{"compound": "SbTeBr", "space_group": "P3m1", "method": "N12", "effective mass of electrons [m_e]": 0.19}
{"compound": "BaSr2Mg3O6", "space_group": "C2", "method": "r²SCAN", "effective mass of electrons [m_e]": 0.42}
{"compound": "ordered Al0.75In0.25O", "space_group": "Amm2", "method": "GGA-PBEsol", "effective mass of electrons [m_e]": 0.99}
{"compound": "Sn4Ge6S2Te7Se", "space_group": "Pm", "method": "r²SCAN", "remark": "doubtful: the gap is so narrow that the bands may be inverted", "effective mass of electrons [m_e]": 0.10}
{"compound": "In2TeMoO8", "space_group": "Cmmm", "method": "HISS", "effective mass of electrons [m_e]": 0.92}
{"compound": "SrI2", "space_group": "R-3m", "system": "nanosheet, 1 layer thick", "method": "mBEEF", "effective mass of electrons [m_e]": 0.65}
{"compound": "Li2MgZrSe3S", "space_group": "Pm", "method": "HSE06", "effective mass of electrons [m_e]": 0.39}
{"compound": "Ba2Sr2P2O", "space_group": "I4/mmm", "method": "LMBJ", "effective mass of electrons [m_e]": 0.36}
{"compound": "KRbLi2Te2", "space_group": "P4mm", "method": "AK13", "remark": "doubtful", "effective mass of electrons [m_e]": 0.75}
{"compound": "Li2LaSbO4", "space_group": "Imma", "method": "r²SCAN", "effective mass of electrons [m_e]": 0.29}
{"compound": "Sr3CaAl4O10", "space_group": "P1", "method": "N12", "effective mass of electrons [m_e]": 0.44}
{"compound": "Ca2PbBr6", "space_group": "P-31m", "method": "LDA", "effective mass of electrons [m_e]": 0.64}
{"compound": "LiMgH3", "space_group": "R-3", "method": "LAK", "effective mass of electrons [m_e]": 0.52}
{"compound": "MgZn5O6", "space_group": "C2/m", "method": "r²SCAN", "effective mass of electrons [m_e]": 0.24}
{"compound": "Li2La4AgAuO4Se4", "space_group": "I-42m", "method": "GGA-PBEsol", "effective mass of electrons [m_e]": 0.27}
{"compound": "H3CdSI3", "space_group": "P1", "system": "nanosheet, 1 layer thick", "method": "rVV10", "effective mass of electrons [m_e]": 0.42}
{"compound": "Na2LaSbTe2S2", "space_group": "P2/m", "method": "GGA-PBEsol", "effective mass of electrons [m_e]": 0.21}
{"compound": "Mg2HgSe3", "space_group": "Cc", "method": "GGA-PBEsol", "effective mass of electrons [m_e]": 0.13}
{"compound": "CrAsS4", "space_group": "C2/m", "method": "r2SCAN+rVV10", "remark": "doubtful", "effective mass of electrons [m_e]": 0.75}
{"compound": "MgHgSi2P4", "space_group": "I-4", "method": "HLE17", "remark": "doubtful", "effective mass of electrons [m_e]": 0.21}
{"compound": "Pb2Ca2SbBiS", "space_group": "I4mm", "method": "TASK", "effective mass of electrons [m_e]": 0.41}
{"compound": "Bi3SbSe6", "space_group": "P21/m", "method": "GGA-PBEsol", "effective mass of electrons [m_e]": 0.17}
{"compound": "Zr2PdS6", "space_group": "P-1", "method": "MS1", "effective mass of electrons [m_e]": 0.38}
{"compound": "ordered Hf0.25Zr0.75O2", "space_group": "P422", "method": "GGA-PBEsol", "effective mass of electrons [m_e]": 0.90}